{"formula": "GaN", "sg": "#186", "case": "primary N recoil, wurtzite, coordinated by 4 Ga, 192-atom supercell at 0 K, recoil direction about 3° from [000-1] and 3° from the direction to a bonded neighbor, impact parameter 0.1 Å with the Ga atom 1.9 Å ahead", "xc": "r2SCAN molecular dynamics", "remark": "not checked against measurements; the pseudopotentials are a few % off in the closest collision; from the kinematics of one head-on collision with a free atom", "E_min of Xe ions to transfer Ed (any surviving defect) [eV]": 203, "threshold electron energy for any lasting knock-on damage [keV]": 339}
{"formula": "Sb2Te3", "case": "recoiling Sb atom, tetradymite structure, bonded to 6 Te, 140-atom cell at 0 K, at r2SCAN+rVV10's lattice, kicked along [-1 0.13 0.87 0.07], 18° from pointing at a bonded neighbour, on a line that passes 0.9 Å from the Te atom 2.8 Å ahead", "xc": "r2SCAN molecular dynamics", "remark": "not checked against measurements; from the kinematics of one head-on collision with a free atom", "E_min of Xe ions to transfer Ed (any surviving defect) [eV]": 31.1, "threshold electron energy for any lasting knock-on damage [keV]": 912}